Simulation summary

Crystal, Case, Theory, Remark, Result
Ge(100)-(2×1) with H-Ge-Ge-H surface dimers, "reaction Ge-H* + ZnEt2 → Ge-Et* + ZnHEt (ligand's swap with surface hydrogen), A = 1.28 nm² per surface cell", rev-vdW-DF2//r²SCAN+rVV10, not checked against measurements, "adsorption energy before reaction (negative if bound) -0.46 eV; reaction energy (from the separated reactants to the separated products) -0.22 eV; reaction energy (from the separated reactants to the separated products, at the best site found) -0.27 eV; reaction energy (from the separated reactants to the adsorbed products, before desorption) -0.59 eV; desorption energy of the gaseous product 0.37 eV"
α-cristobalite SiO2(101) with 4.9 NH2 per nm², "etch step (*O)3Si(OH) + H2O(g) → (*O)2Si(OH)2 + *OH (H2O breaking the Si-O back bond, with a neighbouring group of the surface as the proton's relay), 1.63 nm² cell", RPBE//r²SCAN+rVV10, "not checked against measurements; the surface is metastable, as it has a lower form", "adsorption energy before reaction (negative if bound) -0.25 eV; reaction energy (from the separated reactants to the product) 0.48 eV; reaction energy (from the separated reactants to the product, at the best site found) 0.39 eV"
Si0.5Ge0.5(100) 2×1 with a single Cl bonded to each dimer atom, "etch step H(g) → H (on the site's own Si), with the surface's Si-Ge parted (the first reaction of H• near the Si-Ge back bond of (*Ge)(*GeCl)(*Si)SiCl), surface area of 1.22 nm² per cell", HSE06-D3(BJ)//r²SCAN+rVV10 with a ωB97M-V cluster correction, not checked against measurements; one random arrangement of the alloy, adsorption energy before reaction (negative if bound) 0.03 eV; reaction energy (from the separated reactants to the product) -1.39 eV
Si(100)-(2×1) with a monolayer of hydrogen (one H on every dimerized Si), "reaction Si-H* + W(NtBu)2(NMe2)2 → Si-NMe2* + WH(NtBu)2(NMe2) (ligand's swap with surface hydrogen), in-plane supercell area of 1.18 nm²", rev-vdW-DF2//r²SCAN+rVV10, not checked against measurements, "adsorption energy before reaction (negative if bound) -0.75 eV; reaction energy (from the separated reactants to the separated products) 0.12 eV; reaction energy (from the separated reactants to the adsorbed products, before desorption) -0.49 eV; desorption energy of the gaseous product 0.60 eV"
"hydroxylated α-Al2O3(0001), with 15.3 bridging OH per nm²", "reaction O-H* + SiMe2(OMe)2 → O-SiMe2(OMe)* + MeOH (first ligand exchange), in-plane supercell area of 1.37 nm²", rev-vdW-DF2//r²SCAN+rVV10, not checked against measurements, "adsorption energy before reaction (negative if bound) -0.76 eV; reaction energy (from the separated reactants to the separated products) -0.08 eV; reaction energy (from the separated reactants to the separated products, at the best site found) -0.21 eV; reaction energy (from the separated reactants to the adsorbed products, before desorption) -0.76 eV; desorption energy of the gaseous product 0.68 eV"
otherwise clean InAs(110), "reaction PH3(g) + CH3* → PH2* + CH4(g) (exchange with a surface group; the molecule's H atom bonds to the surface group's C atom, and the rest of the molecule stays on the surface) at a surface In atom, a neighbouring As bears H, 1.57 nm² cell", RPBE//r²SCAN+rVV10, not checked against measurements, "adsorption energy before reaction (negative if bound) -0.14 eV; reaction energy (from the separated reactants to the separated products) -0.82 eV; reaction energy (from the separated reactants to the adsorbed products, before desorption) -0.66 eV; desorption energy of the gaseous product -0.15 eV"
"NH2/NH-terminated β-Si3N4(0001) (6.0 and 6.0 nm⁻², respectively)", "reaction N-SiBr3* + NH3 → N-SiBr2(NH2)* + HBr (co-reactant's ligand exchange; following N-H* + SiBr4 → N-SiBr3* + HBr; the grafted Si is bonded to one NH of the surface), in-plane supercell area of 1.50 nm²", r²SCAN+rVV10, not checked against measurements, "adsorption energy before reaction (negative if bound) -0.45 eV; reaction energy (from the separated reactants to the separated products) 0.26 eV; reaction energy (from the separated reactants to the separated products, at the best site found) 0.20 eV; reaction energy (from the separated reactants to the adsorbed products, before desorption) -0.09 eV; desorption energy of the gaseous product 0.36 eV"